* 4H-SiC, Ni_Si, 4H polytype, hexagonal (h) Si site, charge -2, 2 unpaired electrons, no free-carrier scattering, 1e20 defects/cm³: PBEsol (partly with r2SCAN force constants) + T-matrix and Boltzmann transport (remark: the same calculation in r2SCAN missed its lab check on dopants that give free carriers; the defect's scattering is probably a little low; leaves out scattering by the defect's spin or reorientation; from a small supercell, whose images affect the defect strongly; the force constants are rough; sensitive to a small gap between the defect's levels) mean phonon-defect scattering rate (2 THz) 1000 ns⁻¹, mean phonon-defect scattering rate (3 THz) 120 ns⁻¹, mean phonon-defect scattering rate (4 THz) 130 ns⁻¹, mean phonon-defect scattering rate (6 THz) 230 ns⁻¹, mean phonon-defect scattering rate (8 THz) 150 ns⁻¹, mean phonon-defect scattering rate (12 THz) 110 ns⁻¹